wurtzite SiGe was studied in rVV10, where its calculated minimum vertical band gap equals 0.460 eV.

ScAlN2 in P4/mmm, #123 (+1.5% (100) biaxial strain) was studied in PBE, where its calculated band-gap energy equals 0.71 eV.

BaScGa8 in C2/m, #12 was studied in optB86b-vdW (remark: doubtful), where its density of states N(E) averaged over approximately EF ± 0.2 eV equals 0.395 states/eV per atom.

Within r²SCAN, W3Ta5 in P2/m, #10 ([001]–[010] shear strain: +4.5%) is found to have a mean nearest-neighbor separation of 2.741 Å, a shortest Ta–neighbor distance in the first coordination shell of 2.726 Å and a longest Ta–X distance (X = first-shell neighbor) of 3.325 Å.

AuSn2 in Fm-3m, #225 (lattice parameters set to PtSn2 values) was studied in PBEsol, where its density of states N(E) averaged over approximately EF ± 0.2 eV equals 0.489 states/eV per atom, its Fermi-surface average of vF equals 9.940 10⁵ m/s, its direction-averaged Drude plasma frequency equals 7.921 eV and its (ρλ)_avg over directions equals 8.437 10⁻¹⁶ Ω m².

Within LDA, LaAlZrO5 in Amm2, #38 (at 6 GPa) is found to have a calculated minimum vertical band gap of 3.437 eV.

CuPt-ordered GaInAs2 was studied in MACE-MPA-0 (machine-learned potential) (remark: without LO-TO splitting), where its maximum zone-center phonon frequency (no LO-TO splitting) equals 238 cm^-1.

Within r²SCAN, Zn5SeTe4 in Imm2, #44 (+1.5% (001) biaxial strain) is found to have a longest Zn–X distance (X = first-shell neighbor) of 2.667 Å and a relative change in the (001) interplanar spacing of -1.728 %.

Within rev-vdW-DF2, Sn8S3Se3Te2 in Pm, #6 (under uniaxial strain of -3% in the [100] direction) is found to have a volume of 27.6 Å³ per atom.

Ag2NiSn in F-43m (on the lattice of Cu2NiSn) was studied in r²SCAN, where its density of states N(E) averaged over approximately EF ± 0.2 eV equals 0.306 states/eV per atom, its Fermi-surface average of vF equals 10.61 10⁵ m/s and its highest spin moment of any atom equals 0.000 μ_B.

Within MEAM (force field), CoFe in P-6m2 (-1% biaxial strain in the (0001) plane) is found to have an elastic strain energy of 2.495 meV/atom and an average in-plane normal stress (+ tensile, − compressive) of -3.579 GPa.

Within PBE, Pt3Pb2TeS in R3m, #160 (under uniaxial strain of -1% in the [0001] direction) is found to have an a of 6.346 Å, a length of lattice vector c of 14.37 Å, a mass per unit volume of 11.52 g/cm^3, a mean nearest-neighbor separation of 2.555 Å, a shortest S–neighbor distance in the first coordination shell of 2.328 Å and a longest S–X distance (X = first-shell neighbor) of 2.328 Å.